First-principles data

Q: What does PBEsol give for zirconium nitride (ZrN) (space group P6_3/mmc) (initial space group P63/mmc)?
A: The formation energy is -1.92 eV per atom.
Experiment gives ZrN (B1, Fm-3m) a formation enthalpy of -365.5 kJ/mol, or -1.894 eV/atom.